Computed values

formula	symmetry	system	method	remark	isotropic hyperfine parameter a for ²⁷Al [MHz]	²⁷Al anisotropic hyperfine constant b (A∥ = a + 2b) [MHz]
theta-Al₂O₃	C2/m, monoclinic	vacant Al site, charge +1, spin 1, on the Al site with 4 O at a mean 1.77 Å, about C1 symmetry, nucleus: Al with 5 O at 1.79 to 1.95 Å, part of the defect, 3.49 Å from the atom with the most spin	PBEsol on HSE06 geometries	the state is in doubt; the isotropic part lacks core polarization	-2.49	0.47
AlN	-	Al self-interstitial, charge 0, spin 1/2, about Cs symmetry, nucleus: Al with 4 N at 1.87 to 1.91 Å, 2.83 Å from the atom with the most spin	HSE06	the isotropic part lacks core polarization	18.1	1.08